Compound & Functional & Remark & Rate per path of hopping on the terrace (250 °C) [s⁻¹] & Rate per path of hopping on the terrace (400 °C) [s⁻¹] \\
\hline
single Ti adatom at a densely packed step edge of Nb(110) & transition-state theory on RPBE with PBEsol's prefactor & the same calculation in r2SCAN+rVV10 missed its lab check on barriers; functionals disagree on its spin; the slab's magnetism may be an artefact; only a scale, as the barrier is under 3 kT & 8.5e+10 & 1.6e+11 \\